PBEsol+D3 gives CdZn2HgS3Se (P1) (remark: doubtful: it includes the strain energy of another functional's geometry) a mixing enthalpy with respect to Cm CdZn₃S₃Se and Cm CdHg₃S₃Se of 7.285 meV/atom.